Calculated properties

Within r2SCAN, P on the S site (4-fold site) in rhombohedral Rh3S8 in No. 148 (1 in 24) is found to have an average DOS within approximately ±0.4 eV of the Fermi level of 0.304 states/eV per atom.
B on the Si site in trigonal TiSiC2 in No. 156 (1 in 9) was studied in r2SCAN (remark: doubtful: the moment doesn't fit the electron count, so bands are partly filled on this k-mesh), where its total magnetization of the cell equals 0.555 Bohr magnetons and its largest local spin magnetic moment μ_spin equals 0.056 Bohr magnetons.
A neutral Ti vacancy (next to 2 Cu, 4 Mo and 8 Ti) in Ti5MoCu2 in I4/mmm (32-atom cell) was studied in PBEsol, where its average DOS within approximately ±0.4 eV of the Fermi level equals 1.295 states/eV per atom.
Within r2SCAN, Al on the Pt site (site 1 of 5) in tetragonal Zn3Pt12Nb in No. 123 (1 in 24) is found to have a substitution energy E_sub of -0.3 eV.
Within PBEsol, monoclinic FeTa5 in No. 12 is found to have a net magnetization of 0.0 μ_B/atom.
Within r2SCAN, the (1 0 0) tetragonal NbTaTi2N4 surface in No. 139 (8.6 Å film) is found to have a ⟨d_NN⟩ of 2.110 Å, an extent of the slab's atomic coordinates along the surface normal of 6.991 Å and a minimum atomic pair distance r_min of 2.039 Å.
Within r2SCAN, a neutral Ga vacancy in VMnGa in I4mm (27-atom cell) is found to have an average outward displacement of the defect's nearest neighbors of -0.018 Å and a largest atomic shift in the host crystal of 0.100 Å.
SiO2 in Ibam was studied in DD-r²SCANH, where its calculated maximum gap around the Fermi energy equals 10.40 eV and its calculated energy gap between occupied and unoccupied states equals 10.40 eV. Experiment gives SiO2 (phase not stated) a band gap of 9.0 eV (indirect).
Within PBEsol, the (101) surface of Si4C in I41/amd (10.4 Å film) is found to have a specific surface energy of 1.1 J/m2.
the (1 0 0) tetragonal PtMgBaGe2 surface in No. 119 (4.4 Å film) was studied in SG4, where its electron work function equals 2.6 eV.
the (11-20) rhombohedral BiCa2S surface in No. 166 (4.0 Å film) was studied in r²SCAN+SOC, where its specific surface energy equals 0.6 J/m2.
Within PBEsol, a neutral Sr vacancy defect (12-fold site) in tetragonal Nb3Sr4O10 in No. 139 (34-atom cell) is found to have an average DOS within approximately ±0.4 eV of the Fermi level of 0.206 states/eV per atom.
Within r²SCAN+D3(BJ)-ATM, the (1 0 1) tetragonal Au2Ti surface in No. 139 (9.5 Å film) is found to have a specific surface energy of 2.2 J/m2.
Within BEEF-vdW, monoclinic SnCd3K2P4 in No. 8 is found to have a calculated band gap E_g of 0.0 eV.
A sheet of Y2CBr2 in R-3m (1 layer) was studied in optB88-vdW, where its hole effective mass m_h* harmonically averaged over directions equals 0.714 m_0.
A neutral Au vacancy defect in orthorhombic AuLaOS in No. 67 (32-atom cell, from the pure elements) was studied in r2SCAN, where its E_f equals 0.8 eV.
A neutral H interstitial in Ta3MoSi2 in Fmm2 (36-atom cell, from the pure elements) was studied in PBEsol, where its E_f equals -0.4 eV.
Within r²SCAN+rVV10, Cu21Si2Ge in Immm is found to have a formation energy per atom of 0.0 eV per atom.
rhombohedral ZnSrO2 in No. 166 was studied in vdW-DF-cx, where its hole effective mass m_h* harmonically averaged over directions equals 1.331 m_0, its Voigt–Reuss–Hill shear modulus equals 15.17 GPa, its modulus of elasticity (Hill average) equals 42.56 GPa, its elastic stiffness coefficient c11 equals 91.87 GPa and its elastic stiffness coefficient c12 equals 44.51 GPa.
The (001) surface of Hf2CoNi6 in C2/m (5.9 Å film) was studied in PBEsol, where its net magnetization equals 0.2 μ_B/atom.
Within r²SCAN-L, a neutral Ti vacancy defect (site 2 of 3) in tetragonal Ti3NbHfC5 in No. 107 (50-atom cell) is found to have an average DOS within approximately ±0.4 eV of the Fermi level of 0.245 states/eV per atom.
rhombohedral InCsBr3 in No. 148 was studied in MACE-MPA-0 (machine-learned potential) (remark: without LO-TO splitting), where its highest-frequency Γ mode without LO–TO splitting equals 146 cm^-1.
Within HSEsol, the (1 1 0) tetragonal AlNi2Mg surface in No. 123 (8.1 Å film) is found to have an electron work function of 4.4 eV.
Within r2SCAN, the (0 0 1) tetragonal TiSiO4 surface in No. 113 (5.7 Å film) is found to have an EA of 4.9 eV.